Calculated properties

crystal, symmetry, case, method, remark, formation energy [eV]
ZrPd4Zn5, #123, "neutral zirconium vacancy defect (Vac_Zr), 40-site supercell, all Δμ = 0 relative to the elemental phases", TM, doubtful: it includes the strain energy of another functional's geometry, 2.67
Mg3Cd3Se4Te2, P1, "neutral Mg vacancy (site 1 of 3), 24-atom cell, from the pure elements", r²SCAN, -, 4.89
CsAsH, #12, "neutral hydrogen vacancy defect (Vac_H), 54-site supercell, all Δμ = 0 relative to the elemental phases", GGA-PBEsol, -, 0.53
ordered Ta0.25Nb0.75Co2, #156, "neutral cobalt antisite on the niobium site (Co_Nb) (next to 12 Co and 4 Nb), 36-site supercell, all Δμ = 0 relative to the elemental phases", GGA-PBEsol, -, 0.52
ordered In0.875Al0.125Sb, #38, "neutral aluminum self-interstitial (Al_i), 32-site supercell, all Δμ = 0 relative to the elemental phases", r²SCAN, doubtful, 2.33
Ga5AlP2As4, #25, "neutral phosphorus vacancy defect (Vac_P) (site 1 of 2), 24-site supercell, all Δμ = 0 relative to the elemental phases", GGA-PBEsol, -, 2.85
Pd5CuSn2, #55, "neutral tin antisite on the palladium site (Sn_Pd) (site 2 of 3), 32-site supercell, all Δμ = 0 relative to the elemental phases", r2SCAN+SOC, doubtful: it includes the strain energy of another functional's geometry, 1.44
Mo5Ag, #12, "neutral silver antisite on the molybdenum site (Ag_Mo) (site 3 of 3), 36-atom supercell, Ag-rich conditions", r²SCAN, -, 1.32